{"formula": "In2Ga2SSe3", "sg": "Pm", "case": "-1% biaxial strain in the (001) plane", "xc": "r2SCAN+D4", "average volume per atom [A^3/atom]": 26.0}
{"formula": "GaAl6Sb7", "sg": "I-4m2", "xc": "DFT-LDA", "hole effective mass (harmonic mean over directions) [m0]": 0.190}
{"formula": "FeInAl2", "sg": "I4/mmm", "xc": "PBEsol+DMFT", "maximum PM-phase persistent d-shell moment [μB]": 0.645, "largest instantaneous d-shell magnetic moment [μB]": 1.808, "quasiparticle mass renormalisation": 1.661}
{"formula": "AlIn2GaPSb3", "sg": "Pm", "xc": "DFT (r2SCAN)", "E_f [eV/atom]": -0.20}
{"formula": "CsBrF2", "sg": "R-3m", "xc": "hybrid DFT (HSE06)", "calculated bandgap [eV]": 4.75}
{"formula": "ZrSi4C5", "sg": "P3m1", "xc": "DFT (PBEsol)", "remark": "without LO-TO splitting", "ω_max(Γ) [cm-1]": 882}
{"formula": "KGeAs", "sg": "R3m", "xc": "SG4", "average volume per atom [A^3/atom]": 26.8}
{"formula": "FeGa2Te4", "sg": "P-42m", "case": "-3.6% [001] uniaxial strain", "xc": "PET-OMat-S (machine-learned potential)", "remark": "not the ground state", "average volume per atom [A^3/atom]": 30.8}